MACE-MPA-0 (machine-learned potential) gives Li7AuO4 (#166) (at 16 GPa) a mean atomic volume of 11 Å3/atom.